amorphous HfO2 with 6.7 OH per nm², reaction C5H7O2* + H2O → Hacac + OH* at a full inhibitor layer of acetylacetone (enol) (bound by Hacac + OH* → C5H7O2* + H2O; 3.3 per nm²), 1.19 nm² cell, gas at 10 Pa | transition-state theory on optB88-vdW//r²SCAN+rVV10 (remark: r2SCAN+rVV10 missed its lab check on layers' densities and losses; a lower path may exist; one patch of a glass that a learned potential made; the saddle may be that of another motion) | Arrhenius activation energy referenced to the adsorbed state at 250 °C: 1.96 eV | log10 of the rate constant from the adsorbed state in s⁻¹ at 250 °C: -6.3 | log10 k_r (reverse reaction, k_r in s⁻¹) at 250 °C: 12.2 | log10 of the reaction probability per surface collision at 250 °C: -14.8